{"compound": "gamma-tin(II) fluoride", "method": "HSE", "calculated electronic band gap [eV]": 4.2}
{"compound": "Rh", "system": "(0001) film, about 11 Å thick", "method": "GGA-PBE", "calculated electronic band gap [eV]": 0.0}
{"compound": "fluorite-type barium chloride", "method": "LDA", "calculated electronic band gap [eV]": 5.6}
{"compound": "MoSnW2S8", "space_group": "Pmm2", "method": "PBE+D3(BJ)", "calculated electronic band gap [eV]": 0.0}
{"compound": "AlBNP", "space_group": "P3m1", "system": "(11-20) surface, 11.1 Å film", "method": "GGA-PBE", "calculated electronic band gap [eV]": 1.5}
{"compound": "KHS", "space_group": "P21/m", "method": "HSE", "calculated electronic band gap [eV]": 4.6}
{"compound": "Co2C", "space_group": "Pnnm", "system": "(001) surface, 4.2 Å film", "method": "RPBE", "calculated electronic band gap [eV]": 0.0}
{"compound": "Bi3SbTe6", "space_group": "Cm", "method": "HSE03", "calculated electronic band gap [eV]": 0.3}
{"compound": "C40 niobium digermanide", "method": "GGA-PBEsol", "calculated electronic band gap [eV]": 0.0, "experiment": "band gap 0 eV (CrSi2 type, metallic, no gap)"}
{"compound": "(110) ZnMgHF3 surface", "space_group": "Cmcm", "system": "9.0 Å film", "method": "GGA-PBE", "calculated electronic band gap [eV]": 5.6}
{"compound": "ScCrFeCoO6", "space_group": "R3", "method": "HSE", "calculated electronic band gap [eV]": 3.1}
{"compound": "(010) ordered Mg0.75Zn0.25O surface", "space_group": "C2/m", "system": "7.6 Å film", "method": "HSE", "calculated electronic band gap [eV]": 2.7}
{"compound": "ordered GaSe0.5S0.5", "space_group": "P63mc", "system": "atomically thin sheet, 3 layers", "method": "HSE06@PBE", "calculated electronic band gap [eV]": 2.2}
{"compound": "(100) CsCNS surface", "space_group": "Pnma", "system": "8.2 Å film", "method": "HSE06@PBE", "calculated electronic band gap [eV]": 5.0}
{"compound": "NiSi (nickel monosilicide)", "system": "(001)-oriented film, about 9 Å thick, with Pt for the outermost Ni", "method": "r²SCAN", "calculated electronic band gap [eV]": 0.0}
{"compound": "3R-tantalum(IV) sulfide", "space_group": "R3m", "system": "atomically thin sheet, 3 layers", "method": "GGA-PBE", "calculated electronic band gap [eV]": 0.0}